- YIn2N3 (space group P-3m1), (10-10) surface, 11.8 Å film: PBE WF 4.8 eV
- trigonal TaNbC (space group P3m1), neutral Oᵢ, 27-atom supercell: LDA average DOS within approximately ±0.4 eV of the Fermi level 0.412 states/eV per atom